DFT results

The (20-21) surface of ReB3 [P-6m2] was studied in DFT-PBEsol, where its surface energy γ equals 3.62 J m-2.

monoclinic Co₃Ir₂ [No. 12] was studied in DFT-r2SCAN, where its D_calc equals 14.92 g/cm3, its energy relative to the most stable decomposition products equals 68 meV per atom, its atomization energy per atom equals 5.62 eV atom⁻¹ and its DOS at E_F equals 1.07 per eV per atom.

Within DFT-r2SCAN, a neutral O vacancy in monoclinic Ca₂WTeO₈ [No. 13] (in the oxygen-rich limit) is found to have a formation energy E_f of 2.13 eV.

Within DFT-r2SCAN, KNa11Rh6F36 [P321] (remark: the magnetic order is undecided) is found to have a magnetization M of 0.00 μ_B/atom.